Computed values

Calculations on W impurity at the hcp Ru (10-11)[1-210] symmetric tilt GB (substituting for Ru, 7.6 solute atoms per nm²) with PBEsol + Landauer transport (remark: the same calculation in r2SCAN missed its lab check on pure metals' clean boundaries; may not be converged) yield an impurity-induced excess boundary resistance (resistance × area) of 0.204 fΩ m², a resistance-area product of 0.488 fΩ m², a mean electron reflectivity of 44.1 % and an area-normalized Landauer conductance of 0.9041 ×10¹⁵ S/m².

Calculations on Sn at the Σ3 [1-10] symmetric tilt grain boundary with (111) boundary plane in bcc Mo (substituting for Mo, 1.45 solute atoms per nm²) with PBEsol + Landauer transport (remark: the same calculation in r2SCAN missed its lab check on pure metals' clean boundaries; may not be converged) yield an impurity-induced excess boundary resistance (resistance × area) of 0.077 fΩ m², a resistance-area product of 0.849 fΩ m², a mean electron reflectivity of 51.5 % and an area-normalized Landauer conductance of 0.6069 ×10¹⁵ S/m².

Calculations on Cl at the Σ11 (332)[1-10] STGB in fcc Cu (substituting for Cu, 0.83 solute atoms per nm²) with PBEsol + Landauer transport (remark: the same calculation in r2SCAN missed its lab check on pure metals' clean boundaries; may not be converged) yield an impurity-induced excess boundary resistance (resistance × area) of 0.088 fΩ m², a resistance-area product of 0.270 fΩ m², a mean electron reflectivity of 23.3 % and an area-normalized Landauer conductance of 0.8610 ×10¹⁵ S/m².